CoPt2Cu3 (Pmmm), +0.5% biaxial strain in the (001) plane by DFT-r2SCAN → volume per atom 13 Å^3/atom
monoclinic CaPtP$_6$ (#12) by DFT-PBEsol → volume per atom 20 Å^3/atom
rhombohedral Mg$_2$Zn$_3$S$_4$Te (#160) by DFT-PBEsol → volume per atom 22 Å^3/atom
Ag4ZrTe4 (I-42m) by DFT-r2SCAN → volume per atom 30 Å^3/atom
tetragonal Fe$_5$Pt$_2$PdNi$_2$ (#123), -2.4% biaxial strain in the (100) plane by MACE-MPA-0 (machine-learned potential) → volume per atom 13 Å^3/atom
monoclinic NaTiSe$_2$ (#15) by PET-OMat-S (machine-learned potential) → volume per atom 26 Å^3/atom
Mo2Co3Al (Cmmm), at 6 GPa by SevenNet-l3i5 (machine-learned potential) → volume per atom 12 Å^3/atom
Tl2SiS3 (C2/m) by DFT-HSE06 → volume per atom 28 Å^3/atom
monoclinic ZrTeS$_2$ (#6), +1% biaxial strain in the (001) plane by r²SCAN+D3(BJ) → volume per atom 24 Å^3/atom
tetragonal Au$_7$Ni (#139) by HISS → volume per atom 17 Å^3/atom
hexagonal SnCN$_2$ (#194) by DFT-PBEsol → volume per atom 16 Å^3/atom
rhombohedral Cd$_5$Mg$_3$Se$_6$Te$_2$ (#160) by PET-MAD-S 1.6 (machine-learned potential) → volume per atom 29 Å^3/atom